r2SCAN run on hexagonal CoIr2 (space group P-62m) finished: calculated band gap with spin-orbit coupling = 0.00 eV